Calculated properties

chalcopyrite silver aluminum selenide by LDA → computed band gap 1.25 eV; vs observed: band gap = 2.55 eV (chalcopyrite)
molybdenum diarsenide [C2/m], +3% uniaxial strain parallel to [001] by HSE06 → computed band gap 0.00 eV; vs observed: unstrained MoAs2 (C2/m): band gap = 0 eV (a metal, no gap)
RbKO2 [C2/c], +0.75% uniaxial strain parallel to [001] by r²SCAN → computed band gap 2.72 eV
scandium disilicate [P2_1/c] by PBEsol → computed band gap 4.69 eV
CdMg2O3 [P3m1] by HSE06 → computed band gap 2.51 eV
Mg3STe2 [Imm2] by MS1 → computed band gap 2.73 eV
BiSb3Se6 [Pm] by B1WC → computed band gap 0.55 eV
LiThNS [R-3m], using the LiThNSe cell parameters by WC → computed band gap 1.64 eV